## rhombohedral CuTa (R$\bar{3}$m)
BLYP results
electronic DOS in a window of about ±0.2 eV centered on the Fermi energy: 0.809 states/eV per atom
average v$_{F}$: 5.209 10⁵ m/s
total energy with respect to the CsCl structure type: 29.57 meV/atom

## tetragonal CeTeF (P4/nmm)
SevenNet-l3i5 (machine-learned potential) results
softest optical mode frequency at q = 0 (negative if unstable): 53.80 cm-1

## K2AgAuS2 (C2/m)
DFT-r2SCAN results
average volume per atom: 26.8 Å^3/atom

## W2SO5 (P4mm)
DFT-HSE06 results
average volume per atom: 19.0 Å^3/atom

## CoIr2In3 (P-3m1), on the lattice of CoNi2In3
PBEsol+SOC results
magnetic moment: 0.11 μB per atom

## tetragonal AlAgSe$_{2}$ (I4/mcm)
DFT-PBEsol results
remark: doubtful: the cell is unstable against strain in DFT
C$_{11}$: -116.2 GPa
C$_{12}$: 225.1 GPa
C$_{13}$: 36.57 GPa
C$_{33}$: 136.0 GPa
C$_{44}$: -4.10 GPa

## 4H-Ge, strained +4.5% in shear between [11$\bar{2}$0] and [1$\bar{1}$00]
DFT-r2SCAN results
remark: doubtful: the k-mesh, or the interpolation on it, may be too coarse
R at 589 nm: 45.72 %
real part of the complex refractive index at 589 nm: 4.841
observed: unstrained Ge (diamond, Fd-3m): refractive index 4 (300 K)

## monoclinic PbRb$_{2}$Cl$_{4}$ (C2/m)
N12 results
remark: doubtful: it relaxed to a cell whose proportions differ from the given one's by over 8%
computed band gap: 3.49 eV